Simulation summary

Within HSE06, Pd₆Cu₂Ge(101̄0) (space group P6̄2m) (18.8 Å film) is found to have a work function of 4.6 eV.
CuSO₄(101) (space group P4̄2c) (11.8 Å film) was studied in r2SCAN, where its density of states N(E) averaged over approximately E_F ± 0.2 eV equals 0.235 states/eV per atom, its spin polarisation near the Fermi level equals 30.32 % and its max. atomic spin moment m_s equals 0.624 μ_B.
Within PBEsol, gallium at the indium position in MgPd₃In₃ (space group R3̄m) (1 in 12) is found to have a density of states N(E) averaged over approximately E_F ± 0.4 eV of 0.399 states/eV per atom.
Within HSE06, Nb₃VGa₂C₂ (space group P3m1) is found to have a calculated energy gap of 0.0 eV.
A neutral tellurium monovacancy (site 3 of 7) in Cd₆HgTe₇ (space group R3m) (42-atom cell, from the pure elements) was studied in r2SCAN, where its E_form equals 2.9 eV.
AuCrTe₂(101̄0) (space group R3̄m) (6.8 Å film) was studied in PBEsol, where its net magnetization equals 0.8 Bohr magnetons per atom.
Within PBEsol, Ba₂SrCaP₂O (space group Immm) is found to have a transverse sound velocity v_t of the polycrystalline aggregate of 2.731 km/s, a Debye temperature (elastic) of 303.4 K and a hole effective mass (harmonic mean over directions) of 0.209 m₀.
Within AM05, Li₃PdGa₂Al₃ (space group P6̄2m) is found to have a density of states N(E) averaged over approximately E_F ± 0.4 eV of 0.294 states/eV per atom.
A neutral selenium interstitial in Y₄TeSe₂ (space group R3̄m) (28-atom cell, from the pure elements) was studied in r2SCAN+SOC (remark: doubtful: it includes the strain energy of another functional's geometry), where its E_form equals -3.6 eV.
ordered RbAlSe₁.₅S₀.₅ (space group P1) was studied in PBEsol, where its compression modulus equals 16 GPa.
Within r2SCAN+SOC, a neutral Zn vacancy in Sc3Zn2Ga (space group P-3m1) (36-atom cell) is found to have a density of states N(E) averaged over approximately E_F ± 0.4 eV of 0.694 states/eV per atom.
Mo₃Co₃Al₂(101̄0) (space group R32) (8.0 Å film) was studied in PBEsol, where its surface energy γ equals 2.5 J/m².
Al₃GaBP₅ (space group Cm) was studied in TASK, where its electron effective mass equals 0.35 m₀.
C₃NH₅Br (space group P1̄) was studied in r2SCAN (remark: doubtful), where its electron effective mass equals 2.67 m₀.
SbH₄Br (space group P4/nmm) was studied in r2SCAN+D3(BJ), where its E_f equals 0.0 eV/atom.
Within r2SCAN, CaMnGe₂O₇ (space group C2) is found to have a max. atomic spin moment m_s of 2.616 μ_B.